Within r2SCAN+rVV10, InSiSe (R-3m) is found to have an energy above the hull (EAH) of 40 meV atom⁻¹, a cohesive energy (E_coh) of 3.79 eV/atom and a volumetric mass density of 4.69 g/cm3.